r²SCAN gives a neutral Be vacancy in RbZnBe3F9 (P-6c2) (Be-rich) a change in net magnetic moment of 0.0 μ_B. r2SCAN+rVV10 predicts that a neutral vacancy on the Se sublattice (VSe) in α-Bi2O5Se (under selenium-rich conditions) has a change in net magnetic moment of 0.0 μ_B.